| compound | symmetry | functional | result |
|---|---|---|---|
| rhombohedral CuAg2BrCl3 | R-3m, No. 166 | hybrid DFT (HSE06) | magnitude of the largest Cu magnetic moment within atomic spheres 0.61 μ_B; magnitude of the largest Br magnetic moment within atomic spheres 0.12 μ_B |
| trigonal Fe5Si | P-3m1, No. 164 | DFT (r2SCAN) | mean Bader effective charge QB of Fe 0.06 e; mean Bader effective charge QB of Si -0.29 e |
| monoclinic PtPd2Sb4 | C2/m, No. 12 | DFT (r2SCAN) | elastic stiffness constant C44 36.4 GPa; elastic stiffness constant C55 31.4 GPa; elastic stiffness constant C66 38.8 GPa; elastic stiffness constant C15 -14.1 GPa; elastic stiffness constant C25 6.4 GPa; elastic stiffness constant C35 10.1 GPa |
| orthorhombic C12H12N4NiO4 | Fddd, No. 70 | r2SCAN+rVV10 | heat of formation -0.33 eV/atom |